CoPd₅ (P6̄2m), (101̄0) in-plane biaxial strain of +1.5%
functional: PET-OMat-S (machine-learned potential)
volume: 15 Å³/atom

calcium thioaluminate (R3̄m)
functional: PET-OMAD-S+D3(BJ) (machine-learned potential)
volume: 21 Å³/atom

Zr5Ru3 (P4/mmm), -2.25% uniaxial strain along [110], other dimensions held
functional: DFT (PBEsol)
density of states within about 0.2 eV of the Fermi level: 0.689 states/eV per atom
energy relative to the unstrained cell: 7.484 meV/atom
uniaxial stress, positive in tension: -6.006 GPa

In4AsSb3 (Pmm2)
functional: DFT (PBEsol)
volume: 33 Å³/atom

Mg₂Cd₂S₃Se (R3m)
functional: DFT (PBEsol)
bulk modulus: 56 GPa

SrCaTi₂SnO₈ (Cm)
functional: DFT-LDA
remark: doubtful
electron effective mass: 2.16 m_e

LuTaN₂O (Ima2)
functional: DD-r2SCANH
calculated smallest direct gap: 2.356 eV

Cs2AcLaSe3S (Pm)
functional: PET-MAD-S 1.6 (machine-learned potential)
formation energy: -2.1 eV/atom